Calculated properties

r2SCAN on r2SCAN+rVV10 geometries run on bare β-Si3N4 (0001) surface, C atom (bonded to 3 H and C; 1.9 Å above the adsorbate-free surface's top heavy atom) of intact adsorbed Si(OEt)4, adsorption density 0.67 nm⁻² (remark: the surface is metastable, as it has a lower form; partly dissociated, with a bond stretched by over 18%) finished: net Bader charge of the carbon atom in the ground state = -0.06 e, q_Bader(C) with the core hole (hole charge included) = -1.15 e, adsorbate Bader electron gain in the core-hole state (overstates charge transfer) = 0.18
r2SCAN on r2SCAN+rVV10 geometries run on α-cristobalite SiO2(101) with 4.9 Si-H per nm², C atom (in C2H5O2; bonded to H, 2 O and C) of reacted acetic acid (turned into C2H5O2 (with H from the slab, on Si)), coverage 0.61 per nm² (remark: other products may be lower) finished: net Bader charge of the carbon atom in the ground state = 1.08 e, q_Bader(C) with the core hole (hole charge included) = -0.04 e, adsorbate Bader electron gain in the core-hole state (overstates charge transfer) = 0.11
r2SCAN on r2SCAN+rVV10 geometries run on clean monoclinic HfO2(001) slab, C atom (bonded to 3 H and C; one of 2 alike) of intact adsorbed iPrOH, adsorption density 0.95 nm⁻² (remark: the surface is metastable, as it has a lower form; at best metastable, as a reacted form is lower; a bond of the surface opens) finished: net Bader charge of the carbon atom in the ground state = -0.02 e, q_Bader(C) with the core hole (hole charge included) = -1.13 e, adsorbate Bader electron gain in the core-hole state (overstates charge transfer) = 0.11, spread of the C 1s initial-state shifts across like atoms (highest minus lowest) = 0.10 eV
r2SCAN on r2SCAN+rVV10 geometries run on bare (001) surface of C54-TiSi2, C atom (bonded to 3 H and C, and to Ti of the surface) of intact adsorbed Ta(NtBu)(NEt2)3, adsorption density 0.64 nm⁻² (remark: the thin slab distorts; the surface is metastable, as it has a lower form; partly dissociated, with a bond stretched by over 18%; at best metastable, as a reacted form is lower; a bond of the surface opens) finished: net Bader charge of the carbon atom in the ground state = -0.10 e, q_Bader(C) with the core hole (hole charge included) = -1.13 e, adsorbate Bader electron gain in the core-hole state (overstates charge transfer) = 0.49
DFT-r2SCAN run on 4H-silicon carbide, N–Al complex (N_C–Al_Si), 4H polytype, charge 0, on the Si site with 4 C at 1.88 to 1.89 Å and the C site with 4 Si at 1.88 to 1.90 Å, atom: C with 3 Si at 1.84 to 1.86 Å and 1 Al at 1.96 Å, 2.0 Å from the defect finished: net Bader charge on C in the ground state = -2.78 e, change in C Bader charge relative to the perfect crystal = -0.05 e
r2SCAN on r2SCAN+rVV10 geometries run on amorphous Ta2O5 bearing 4.7 OH groups per square nanometer, C atom (in C5H16NSi, which has no bond to the surface; bonded to 3 H and N; C-N 1.49 Å) of reacted SiMe3(NMe2) (turned into C5H16NSi (with H from the slab, with no bond to the surface)), adsorption density 0.79 nm⁻² (remark: one small patch, and a learned potential made the glass; the surface is metastable, as it has a lower form; other products may be lower) finished: net Bader charge of the carbon atom in the ground state = 0.24 e, q_Bader(C) with the core hole (hole charge included) = -0.81 e, adsorbate Bader electron gain in the core-hole state (overstates charge transfer) = 0.08
r2SCAN on r2SCAN+rVV10 geometries run on clean W(110) surface, C atom (bonded to 3 C and Ru) of intact adsorbed (2,4-dimethylpentadienyl)(ethylcyclopentadienyl)ruthenium, adsorption density 0.88 nm⁻² (remark: partly dissociated, with a bond stretched by over 18%; a charge-transfer final state, so the main line may lie higher) finished: q_Bader(C) with the core hole (hole charge included) = -1.22 e, adsorbate Bader electron gain in the core-hole state (overstates charge transfer) = 0.85
r2SCAN on r2SCAN+rVV10 geometries run on hydroxylated (0001) surface of hexagonal La2O3 with 10.0 OH groups per nm², C atom (in CH3AlCl; bonded to 3 H and Al) of the adsorbed product of the step O-H* + AlMe2Cl → O-AlMeCl* + CH4, adsorption density 0.83 nm⁻² (remark: one of several forms of this termination; the surface is metastable, as it has a lower form; the product may have lower forms) finished: net Bader charge of the carbon atom in the ground state = -0.68 e
r2SCAN on r2SCAN+rVV10 geometries run on fluorinated anatase TiO2(101), with 5.2 terminal F and 5.2 bridging F per nm², C atom (bonded to H and 2 C) of intact adsorbed acetylacetone (enol), coverage 0.86 per nm² (remark: a bond of the surface opens) finished: net Bader charge of the carbon atom in the ground state = 0.14 e, q_Bader(C) with the core hole (hole charge included) = -1.24 e, adsorbate Bader electron gain in the core-hole state (overstates charge transfer) = 0.15
r2SCAN on r2SCAN+rVV10 geometries run on bare (10-10) face of AlN, C atom (in C5H2F5O2; bonded to H and 2 C, and to N of the surface) of reacted hexafluoroacetylacetone (enol) (split into C5H2F5O2 (on Al and N) and F (on Al)), adsorption density 1.08 nm⁻² (remark: other products may be lower) finished: net Bader charge of the carbon atom in the ground state = 0.34 e, q_Bader(C) with the core hole (hole charge included) = -0.69 e, adsorbate Bader electron gain in the core-hole state (overstates charge transfer) = 0.68
r2SCAN on r2SCAN+rVV10 geometries run on bare (100) face of TiN, C atom (in C4H12NSi; bonded to 2 H, N and C; one of 2 alike) of the adsorbed product of the step SiH2(NEt2)2 → SiH2(NEt2)* + NEt2*, adsorption density 0.86 nm⁻² (remark: the program warned about the relaxation's electronic state; the product may have lower forms) finished: net Bader charge of the carbon atom in the ground state = 0.35 e, spread of the C 1s initial-state shifts across like atoms (highest minus lowest) = 0.18 eV